Simulation summary

[LDA] Ge6SSe2Te3 (C2/m, no. 12) (remark: doubtful: it includes the strain energy of another functional's geometry): ΔEf = -0.16 eV per atom